Compound	Symmetry	System	Method	Remark	Result	experiment
2H-Te2W	-	atomically thin sheet, thickness of 4 layers	PBE+SOC	-	electron affinity 3.73 eV	-
Cu4LiY	F-43m	neutral O interstitial (O_{i}), supercell size: 24 atoms	DFT-LDA	-	density of states within about 0.4 eV of the Fermi level 0.431 states/eV per atom	-
GaInSb2	P3m1	(11-20) face, thickness t = 4.5 Å	DFT (PBE)	-	calculated band gap 1.34 eV	bulk Ga0.5In0.5Sb (alloy, F-43m): band gap 0.43 eV
AlIn2N3	Cmc21	-	r2SCAN meta-GGA	-	volume 13.6 Å³ per atom	-
AsGa7Sb6	Cm	Sn dopant on a Sb site (Sn_{Sb}) (site 3 of 6), 1-in-18 replacement	r2SCAN+rVV10	doubtful: it includes the strain energy of another functional's geometry	substitution energy 0.81 eV	-
1T-CrTe2	-	atomically thin sheet, thickness of 3 layers	DFT (PBE)	-	density of states within about 0.2 eV of the Fermi level 0.567 states/eV per atom; spin polarisation near the Fermi level 50.55 %; largest spin moment on one atom 2.790 μB	-
GeSiW	I4mm	(110) face, thickness t = 9.2 Å	DFT (PBE)	-	work function 4.37 eV	-
HfO6Sr2Zr	I4/m	N dopant on an O site (N_{O}) (6-fold site), 1-in-24 replacement	DFT (PBEsol)	-	calculated widest gap near the Fermi level 3.133 eV; calculated gap between filled and empty levels 0.000 eV	-
Hf2ZrCN2	I4/mmm	(001) surface, 6.9 Å film	PBE+rVV10L	doubtful: it includes the strain energy of another functional's geometry	surface energy 1.65 J/m²	-
S5SeSn3	R3	-	DFT (PBE)	-	mean electron effective mass 0.37 electron masses	-
CaInAlO4	R3m	(11-20) surface, 5.1 Å film	DFT (PBEsol)	-	mean distance to the nearest neighbour 1.943 Å; distance between the film's outermost nuclei 3.944 Å; shortest distance between two atoms 1.775 Å	-
AgAl	R-3m	neutral Ag-on-Al antisite, 32-atom cell	DFT (PBEsol)	-	mean outward shift of the defect site's first shell of neighbours 0.022 Å; largest shift of a host atom 0.069 Å	-
C54 TiSi2	Fddd	(100) surface, 3.6 Å film	optB88-vdW	doubtful: it includes the strain energy of another functional's geometry	surface energy 1.96 J/m²	-
SbPO4	P21/m	sheet, 1 layer	PBE+D3(BJ)	-	calculated smallest direct gap 4.488 eV	-
N3NaSi2	Cmc21	(110) face, thickness t = 4.8 Å	DFT (PBE)	-	calculated smallest direct gap 3.152 eV	-
K4BiSbO5	Amm2	-	MACE-MPA-0 (machine-learned potential)	-	volume 23.2 Å³ per atom	-
Li2O5SiTi	P4/nmm	-	DFT (PBE)	doubtful: it includes the strain energy of another functional's geometry	formation energy -2.71 eV per atom	-
WMo2SnTe8	Pm	-	MACE-MPA-0 (machine-learned potential)	doubtful: it includes the strain energy of another functional's geometry	formation energy -0.08 eV per atom	-
alpha-Sr	-	-	WC	-	density of states within about 0.4 eV of the Fermi level 1.278 states/eV per atom	-
AsGaInP	P3m1	(11-20) face, thickness t = 6.1 Å	DFT (PBE)	doubtful: it includes the strain energy of another functional's geometry	surface energy 0.52 J/m²	-
RuCuAl4	I422	(100) surface, 8.9 Å film	DFT (PBEsol)	-	mean distance to the nearest neighbour 2.506 Å; distance between the film's outermost nuclei 7.393 Å; shortest distance between two atoms 2.482 Å	-
CdMgTe2	I-42d	(110) face, thickness t = 9.1 Å	PBE+D3(BJ)	-	ionization potential 5.59 eV	-
D022 Al3Ta	-	(100) face, thickness t = 3.8 Å	EAM (force field)	-	surface energy 1.14 J/m²	-
Cu3Mg2Zn	R-3m	-	DFT-LDA	doubtful: the average over energy may be far from the value at the Fermi level itself, and can even change the other way	density of states within about 0.4 eV of the Fermi level 0.389 states/eV per atom	-
CuPt-ordered Ga2AsSb	R3m	(11-20) surface, 8.5 Å film	DFT (PBE)	-	electron affinity 3.96 eV	-
zincblende BN	-	-	DFT (PBE)	-	formation energy -1.21 eV per atom	formation enthalpy -266.1 kJ/mol (cubic (c-BN), 298 K)
alpha-GeS	-	atomically thin sheet, thickness of 2 layers	rev-vdW-DF2	-	hole mass (harmonic mean over directions) 1.380 m_e	-
rutile O2Sn	P42/mnm	(100) face, thickness t = 9.5 Å	PBE+D3(BJ)	-	ionization potential 7.84 eV	O2Sn (P42/mnm): ionisation energy 7.9 eV (valence band maximum relative to vacuum)
Cu2NiSn	P21/m	-	DFT (PBEsol)	-	density of states within about 0.2 eV of the Fermi level 0.428 states/eV per atom	-
NiH	Fm-3m	(110) surface, 11.7 Å film	DFT-LDA	doubtful: it includes the strain energy of another functional's geometry	surface energy 2.13 J/m²	-
In2SSe	P-3m1	atomically thin sheet, thickness of 3 layers	revPBE+D3(BJ)	-	cleavage energy 0.47 J/m²	-
CuKS2	Cmcm	-	PBEsol+D3(BJ)	doubtful	hole mass (harmonic mean over directions) 1.578 m_e	-